First-principles data

Within DFT-PBEsol, tetragonal (P42/nmc) ZrO2 with Y on 6.25% of the cation sites and compensating vacancies on 1.56% of the O sites (clamped to the polar phase's (111) plane at +1% biaxial strain, in its own lowest orientation, one quasi-random Zr30Y2O63 cell) (remark: not checked against measurements) is found to have a shortest pseudocubic lattice parameter of 5.099 angstrom, an intermediate pseudo-cubic cell parameter of 5.109 angstrom and a long-axis lattice parameter of the pseudocubic cell of 5.199 angstrom.
monoclinic (P21/c) HfO2 with Gd on 6.25% of cation sites and F on 3.12% of anion sites (fully relaxed Hf30Gd2O62F2 supercell, one special quasi-random structure) was studied in DFT-r2SCAN (remark: not checked against measurements), where its shortest pseudocubic lattice parameter equals 5.151 angstrom, its intermediate pseudo-cubic cell parameter equals 5.201 angstrom and its long-axis lattice parameter of the pseudocubic cell equals 5.322 angstrom.
polar orthorhombic (Pca21) Hf0.5Zr0.5O2 with Sc on 6.25% of the cation sites and compensating vacancies on 1.56% of the O sites (clamped to the polar phase's (001) plane at -3% biaxial strain, in its own lowest orientation, one quasi-random Hf15Zr15Sc2O63 cell) was studied in DFT-r2SCAN (remark: not checked against measurements), where its shortest pseudocubic lattice parameter equals 4.899 angstrom, its intermediate pseudo-cubic cell parameter equals 5.099 angstrom and its long-axis lattice parameter of the pseudocubic cell equals 5.317 angstrom.
Ba-doped antipolar orthorhombic Pbca ZrO2 with 3.12% Ba on the cation sites and 1.56% charge-compensating O vacancies on the O sites (Zr31BaO63 SQS supercell, one configuration, matched to the polar phase's (001) plane at -3% biaxial strain, own lowest-energy orientation) was studied in DFT (LDA) (remark: not checked against measurements), where its shortest pseudocubic lattice parameter equals 4.867 angstrom, its intermediate pseudo-cubic cell parameter equals 5.075 angstrom and its long-axis lattice parameter of the pseudocubic cell equals 5.278 angstrom.
Within r2SCAN+rVV10, orthorhombic antipolar HfO2 (space group No. 61, Pbca) containing tellurium on 3.12% of its cation sites (fully relaxed Hf31TeO64 supercell, one special quasi-random structure) (remark: not checked against measurements) is found to have a shortest pseudocubic lattice parameter of 5.001 angstrom, an intermediate pseudo-cubic cell parameter of 5.057 angstrom and a long-axis lattice parameter of the pseudocubic cell of 5.228 angstrom.
polar orthorhombic (Pca21) Hf0.5Zr0.5O2 with Al on 6.25% of the cation sites and compensating vacancies on 1.56% of the O sites (clamped to the polar phase's (111) plane at -1% biaxial strain, in its own lowest orientation, one quasi-random Hf15Zr15Al2O63 cell) was studied in DFT-r2SCAN (remark: not checked against measurements), where its shortest pseudocubic lattice parameter equals 5.021 angstrom, its intermediate pseudo-cubic cell parameter equals 5.044 angstrom and its long-axis lattice parameter of the pseudocubic cell equals 5.243 angstrom.
monoclinic (P21/c) ZrO2 with Al on 6.25% of the cation sites and compensating vacancies on 1.56% of the O sites (stress-free, one quasi-random Zr30Al2O63 cell) was studied in DFT (LDA) (remark: not checked against measurements), where its shortest pseudocubic lattice parameter equals 5.084 angstrom, its intermediate pseudo-cubic cell parameter equals 5.136 angstrom and its long-axis lattice parameter of the pseudocubic cell equals 5.245 angstrom.
Within DFT-r2SCAN, Dy-doped monoclinic HfO2 (P21/c) with Dy on 6.25% of cation sites and charge-compensating vacancies on 1.56% of O sites (fully relaxed Hf30Dy2O63 supercell, one special quasi-random structure) (remark: not checked against measurements) is found to have a shortest pseudocubic lattice parameter of 5.151 angstrom, an intermediate pseudo-cubic cell parameter of 5.191 angstrom and a long-axis lattice parameter of the pseudocubic cell of 5.320 angstrom.
Within DFT (LDA), Gd-doped monoclinic Hf0.5Zr0.5O2 (P21/c) with Gd on 6.25% of cation sites and charge-compensating vacancies on 1.56% of O sites (Hf15Zr15Gd2O63 SQS supercell, one configuration, matched to the polar phase's (111) plane at +2% biaxial strain, own lowest-energy orientation) (remark: not checked against measurements) is found to have a shortest pseudocubic lattice parameter of 4.938 angstrom, an intermediate pseudo-cubic cell parameter of 5.084 angstrom and a long-axis lattice parameter of the pseudocubic cell of 5.289 angstrom.
Within DFT-PBEsol, tetragonal (P42/nmc) ZrO2 with Y on 12.5% of the cation sites and compensating vacancies on 3.12% of the O sites, with the dopants filling adjacent cation planes in turn, normal to the polar phase's a axis (variable-cell relaxation to zero stress, Zr28Y4O62 supercell) is found to have a shortest pseudocubic lattice parameter of 5.099 angstrom, an intermediate pseudo-cubic cell parameter of 5.126 angstrom and a long-axis lattice parameter of the pseudocubic cell of 5.156 angstrom.
Within DFT-r2SCAN, gallium-doped tetragonal ZrO2 (space group P42/nmc) with Ga on 12.5% of its cation sites and compensating vacancies on 3.12% of its O sites (Zr28Ga4O62 SQS supercell, one configuration, matched to the polar phase's (111) plane at +2% biaxial strain, own lowest-energy orientation) (remark: not checked against measurements; the tetragonal cell is distorted, and is tetragonal only on average) is found to have a shortest pseudocubic lattice parameter of 5.114 angstrom, an intermediate pseudo-cubic cell parameter of 5.122 angstrom and a long-axis lattice parameter of the pseudocubic cell of 5.248 angstrom.
antipolar orthorhombic Pbca HfO2 (on a (011) polar-phase template at -1% epitaxial strain, each phase in its own minimum-energy orientation) was studied in r2SCAN+rVV10 (remark: not checked against measurements), where its shortest pseudocubic lattice parameter equals 4.992 angstrom, its intermediate pseudo-cubic cell parameter equals 5.043 angstrom and its long-axis lattice parameter of the pseudocubic cell equals 5.179 angstrom.
antipolar orthorhombic (Pbca) ZrO2 with La on 6.25% of the cation sites, Ti on 3.12% of the cation sites and compensating vacancies on 1.56% of the O sites (stress-free, one quasi-random Zr29La2TiO63 cell) was studied in r2SCAN+rVV10 (remark: not checked against measurements), where its shortest pseudocubic lattice parameter equals 5.054 angstrom, its intermediate pseudo-cubic cell parameter equals 5.120 angstrom and its long-axis lattice parameter of the pseudocubic cell equals 5.276 angstrom.
Within DFT-r2SCAN, polar orthorhombic ZrO2 (space group 29) with a cation-site Ce fraction of 6.25% (Zr30Ce2O64 SQS supercell, one configuration, matched to the polar phase's (001) plane at -2% biaxial strain, own lowest-energy orientation) (remark: not checked against measurements) is found to have a shortest pseudocubic lattice parameter of 4.997 angstrom, an intermediate pseudo-cubic cell parameter of 5.199 angstrom and a long-axis lattice parameter of the pseudocubic cell of 5.326 angstrom.
P42/nmc HfO2 with 6.25 cation% Si layered plane by plane into adjacent cation planes normal to the polar phase's b-axis (variable-cell relaxation to zero stress, Hf30Si2O64 supercell) was studied in DFT-HSE06 (remark: not checked against measurements; the tetragonal cell is distorted, and is tetragonal only on average), where its shortest pseudocubic lattice parameter equals 5.040 angstrom, its intermediate pseudo-cubic cell parameter equals 5.079 angstrom and its long-axis lattice parameter of the pseudocubic cell equals 5.220 angstrom.
tetragonal (P42/nmc) Hf0.5Zr0.5O2 co-doped with Al on 6.25% and Ge on 3.12% of the cation sites, with compensating vacancies on 1.56% of the O sites (fully relaxed Zr15Hf14Al2GeO63 supercell, one special quasi-random structure) was studied in r2SCAN+rVV10 (remark: not checked against measurements; the tetragonal cell is distorted, and is tetragonal only on average), where its shortest pseudocubic lattice parameter equals 5.047 angstrom, its intermediate pseudo-cubic cell parameter equals 5.058 angstrom and its long-axis lattice parameter of the pseudocubic cell equals 5.192 angstrom.
Cr-doped monoclinic HfO2 (P21/c) with Cr on 18.8% of cation sites and charge-compensating vacancies on 4.69% of O sites (fully relaxed Hf26Cr6O61 supercell, one special quasi-random structure) was studied in DFT-PBEsol (remark: not checked against measurements), where its shortest pseudocubic lattice parameter equals 5.071 angstrom, its intermediate pseudo-cubic cell parameter equals 5.115 angstrom and its long-axis lattice parameter of the pseudocubic cell equals 5.243 angstrom.
P21/c ZrO2 with N substituting on 3.12% of anion sites, charge-balanced by O vacancies at 1.56% site concentration (sharing the in-plane lattice of the polar phase's (001) film at -2% biaxial strain, in the orientation where its own energy is lowest, Zr32O61N2 computational cell) was studied in DFT (LDA) (remark: not checked against measurements), where its shortest pseudocubic lattice parameter equals 4.920 angstrom, its intermediate pseudo-cubic cell parameter equals 5.104 angstrom and its long-axis lattice parameter of the pseudocubic cell equals 5.340 angstrom.
Within DFT-PBEsol, polar orthorhombic (Pca21) ZrO2 (on a (111) polar-phase template at -3% epitaxial strain, each phase in its own minimum-energy orientation) (remark: not checked against measurements) is found to have a shortest pseudocubic lattice parameter of 5.007 angstrom, an intermediate pseudo-cubic cell parameter of 5.019 angstrom and a long-axis lattice parameter of the pseudocubic cell of 5.187 angstrom.
non-polar orthorhombic (Pbcn) HfO2 with La on 6.25% of the cation sites, Al on 6.25% of the cation sites and compensating vacancies on 3.12% of the O sites (stress-free, one quasi-random Hf28La2Al2O62 cell) was studied in r2SCAN+rVV10 (remark: not checked against measurements), where its shortest pseudocubic lattice parameter equals 4.944 angstrom, its intermediate pseudo-cubic cell parameter equals 5.202 angstrom and its long-axis lattice parameter of the pseudocubic cell equals 5.631 angstrom.
Mg-doped antipolar orthorhombic Pbca ZrO2 with 3.12% Mg on the cation sites and 1.56% charge-compensating O vacancies on the O sites (Zr31MgO63 SQS supercell, one configuration, matched to the polar phase's (111) plane at -1% biaxial strain, own lowest-energy orientation) was studied in DFT (LDA) (remark: not checked against measurements), where its shortest pseudocubic lattice parameter equals 4.979 angstrom, its intermediate pseudo-cubic cell parameter equals 5.025 angstrom and its long-axis lattice parameter of the pseudocubic cell equals 5.189 angstrom.
monoclinic (P21/c) HfO2 with uncompensated vacancies on 1.56% of the O sites (stress-free, Hf32O63 cell) was studied in DFT-HSE06 (remark: not checked against measurements), where its shortest pseudocubic lattice parameter equals 5.126 angstrom, its intermediate pseudo-cubic cell parameter equals 5.174 angstrom and its long-axis lattice parameter of the pseudocubic cell equals 5.297 angstrom.
Pbcn-phase HfO2 with In substituting 12.5% of the cations, compensated by O vacancies at 3.12% of O sites (fully relaxed Hf28In4O62 supercell, one special quasi-random structure) was studied in DFT-PBEsol (remark: not checked against measurements), where its shortest pseudocubic lattice parameter equals 4.932 angstrom, its intermediate pseudo-cubic cell parameter equals 5.216 angstrom and its long-axis lattice parameter of the pseudocubic cell equals 5.692 angstrom.
tetragonal (P42/nmc) ZrO2 with Ta on 12.5% of the cation sites and N on 6.25% of the anion sites (stress-free, one quasi-random Zr28Ta4O60N4 cell) was studied in r2SCAN+rVV10 (remark: not checked against measurements), where its shortest pseudocubic lattice parameter equals 5.076 angstrom, its intermediate pseudo-cubic cell parameter equals 5.080 angstrom and its long-axis lattice parameter of the pseudocubic cell equals 5.239 angstrom.
Pbcn-phase HfO2 with Sn substituting 18.8% of the cations (fully relaxed Hf26Sn6O64 supercell, one special quasi-random structure) was studied in DFT-PBEsol (remark: not checked against measurements), where its shortest pseudocubic lattice parameter equals 4.890 angstrom, its intermediate pseudo-cubic cell parameter equals 5.201 angstrom and its long-axis lattice parameter of the pseudocubic cell equals 5.713 angstrom.
Within DFT-r2SCAN, Mn-doped antipolar orthorhombic Pbca ZrO2 with 6.25% Mn on the cation sites and 3.12% charge-compensating O vacancies on the O sites (fully relaxed Zr30Mn2O62 supercell, one special quasi-random structure) (remark: not checked against measurements) is found to have a shortest pseudocubic lattice parameter of 5.038 angstrom, an intermediate pseudo-cubic cell parameter of 5.121 angstrom and a long-axis lattice parameter of the pseudocubic cell of 5.264 angstrom.
lanthanum-doped Hf0.5Zr0.5O2 in the polar Pca2_1 phase, La on 6.25% of cation sites with compensating V_O on 1.56% of O sites (Hf15Zr15La2O63 SQS supercell, one configuration, matched to the polar phase's (001) plane at -2% biaxial strain, own lowest-energy orientation) was studied in DFT-r2SCAN (remark: not checked against measurements), where its shortest pseudocubic lattice parameter equals 4.976 angstrom, its intermediate pseudo-cubic cell parameter equals 5.192 angstrom and its long-axis lattice parameter of the pseudocubic cell equals 5.318 angstrom.
Within r2SCAN+rVV10, orthorhombic antipolar ZrO2 (space group No. 61, Pbca) containing titanium on 6.25% of its cation sites (Zr30Ti2O64 SQS supercell, one configuration, matched to the polar phase's (001) plane at +2% biaxial strain, own lowest-energy orientation) (remark: not checked against measurements) is found to have a shortest pseudocubic lattice parameter of 4.928 angstrom, an intermediate pseudo-cubic cell parameter of 5.141 angstrom and a long-axis lattice parameter of the pseudocubic cell of 5.370 angstrom.
germanium-doped Hf0.5Zr0.5O2, monoclinic P21/c polymorph, 6.25% cation-site doping (Hf15Zr15Ge2O64 SQS supercell, one configuration, matched to the polar phase's (001) plane at +1% biaxial strain, own lowest-energy orientation) was studied in DFT (LDA) (remark: not checked against measurements), where its shortest pseudocubic lattice parameter equals 5.027 angstrom, its intermediate pseudo-cubic cell parameter equals 5.098 angstrom and its long-axis lattice parameter of the pseudocubic cell equals 5.266 angstrom.
monoclinic (P21/c) HfO2 with Sc on 12.5% of the cation sites and compensating vacancies on 3.12% of the O sites (stress-free, one quasi-random Hf28Sc4O62 cell) was studied in r2SCAN+rVV10 (remark: not checked against measurements), where its shortest pseudocubic lattice parameter equals 5.113 angstrom, its intermediate pseudo-cubic cell parameter equals 5.160 angstrom and its long-axis lattice parameter of the pseudocubic cell equals 5.267 angstrom.
aluminum-doped HfO2 in the polar Pca2_1 phase, Al on 6.25% of cation sites with compensating V_O on 1.56% of O sites (Hf30Al2O63 SQS supercell, one configuration, matched to the polar phase's (111) plane at -1% biaxial strain, own lowest-energy orientation) was studied in DFT (LDA) (remark: not checked against measurements), where its shortest pseudocubic lattice parameter equals 4.951 angstrom, its intermediate pseudo-cubic cell parameter equals 4.961 angstrom and its long-axis lattice parameter of the pseudocubic cell equals 5.144 angstrom.
Within DFT (LDA), antipolar orthorhombic (Pbca) ZrO2 with Gd on 3.12% of the cation sites and Ta on 3.12% of the cation sites (stress-free, one quasi-random Zr30GdTaO64 cell) (remark: not checked against measurements) is found to have a shortest pseudocubic lattice parameter of 4.993 angstrom, an intermediate pseudo-cubic cell parameter of 5.036 angstrom and a long-axis lattice parameter of the pseudocubic cell of 5.214 angstrom.